DFT (PBEsol) run on Ge3SrZn4 [P4/mmm], neutral Zn interstitial, 32-atom cell, chemical potentials of the pure elements finished: formation energy = 1.16 eV
hybrid DFT (HSE06) run on Al2Cu4NiTi [Pmmm], Ge on the Al site (next to 2 Al, 8 Cu and 2 Ti), doped with 12.5% germanium and biaxially strained by +1% in the (010) plane (tetragonal {100}) finished: electronic density of states near the Fermi level (within about 0.4 eV) = 0.408 states/eV per atom